r2SCAN with HSE06 band edges predicts that Va_Nb in monoclinic Sr4AlNbO8 in #14 (under the most favorable growth conditions for the defect) (remark: further charges may be stable) has a formation energy with Fermi level in mid gap of 3.34 eV.
r2SCAN meta-GGA gives PdTi on amorphous SiO2 (remark: a learned potential made the glass) a unrelaxed work of separation of 1.627 J/m².
r2SCAN + SOC gives SrMn(AsO4)2 in C2/m an orbital moments (spins along [−0.67 0.15 1], Mn) of -0.016 μB and an orbital moments (spins along [1 −0.47 0.85], Mn) of -0.016 μB.
r2SCAN + SOC gives tetragonal VNiRh2 in #123 a magnetic anisotropy constant of 0.033 MJ/m³ and a magnetic anisotropy energy of 0.0026 meV per magnetic atom.